Calculated properties

## BiScO4 (Cmmm)
HSE06 results
computed band-gap energy: 1.7 eV

## orthorhombic AlIn₂N₃ (Cmc2₁, no. 36)
an optimally tuned hybrid with spin-orbit coupling results
computed band-gap energy: 2.2 eV

## rhombohedral O₉Sc₄Sr₃ (R3, no. 146)
DD-RSH-CAM with spin-orbit coupling results
computed band-gap energy: 6.3 eV

## rhombohedral Sb₃Te₆Y (R3m, no. 160)
r2SCAN+D4 results
computed band-gap energy: 0.6 eV